[r²SCAN] ScGe2 (No. 15), zirconium substituting for scandium (Zr_Sc), sublattice concentration 1/10: lattice constant a = 3.858 Å, lattice constant b = 15.10 Å, lattice constant c = 3.783 Å, mean distance from the doped site to its 10 nearest neighbours = 2.904 Å, change in volume per atom = -0.192 %